formula  case  theory  remark  relative energy vs. surface B [eV]
interstitial boron just below the silicon-terminated (112) surface of tetragonal WSi₂  1.2 B atoms/nm², most stable site up to 2.15 Å deep  r2SCAN+rVV10 on rescaled rev-vdW-DF2 geometries  the same calculation in rev-vdW-DF2 missed its lab check on pure metals; reference state: metastable, as a structure with a displaced host atom lies lower  -0.63